## AlIn₂P₂Sb (P3m1)
r2SCAN results
E_f: -0.30 eV per atom

## NbTaCN (P6̄)
PET-OMat-S (machine-learned potential) results
E_f: -0.68 eV per atom

## indium gallium aluminum sulfide (InGaAl₂S₆) (R3)
PBE+D3(BJ) results
remark: doubtful: it includes the strain energy of another functional's geometry
E_f: -0.94 eV per atom

## Si₆C₅Ge (P3m1)
LDA results
E_f: -0.05 eV per atom

## GaSbTe3, sheet
PBE results
E_f: -0.12 eV per atom

## Al₃In₄P₃As₄ (R3m)
r2SCAN results
remark: doubtful: it includes the strain energy of another functional's geometry
E_f: -0.48 eV per atom

## silver gallium oxide (AgGaO₂) (P3m1)
PBE+D3 results
remark: doubtful: it includes the strain energy of another functional's geometry
E_f: -0.98 eV per atom

## Zn2SeTe (R-3m)
PBE results
E_f: -0.28 eV per atom